Calculated properties

Formula & Space group & Case & Method & Remark & Isotropic ⁶⁹Ga hyperfine coupling a [MHz] & Axial ⁶⁹Ga hyperfine coupling b (A∥ = a + 2b) [MHz] \\
\hline
gallium mononitride & - & (As_N–F_i) defect complex, charge 0, spin 1/2, about Cs symmetry, nucleus: Ga with 3 N at 1.93 to 1.94 Å and 1 As at 2.30 Å, 2.3 Å from the atom with the most spin, mean of 2 alike & HSE06 & this charge is never the stable one; the isotropic part lacks core polarization & -15.3 & 2.28 \\
beta-Ga2O3 & C2/m & Be on Ga's site next to C on O's site, charge 0, spin 1/2, on the Ga site with 4 O at a mean 1.84 Å and the O site with 3 Ga at a mean 1.87 Å, about C1 symmetry, nucleus: Ga with 4 O at 1.92 to 2.19 Å and 1 C at 1.99 Å, 1.99 Å from the atom with the most spin & HSE06 & this charge is never the stable one; the isotropic part lacks core polarization & -69.6 & 5.84 \\